Calculated properties

Ti4FeCoIn2 in P-1, #2 / DFT-r2SCAN / average bond length from Fe to its 9 closest atoms: 2.539 angstrom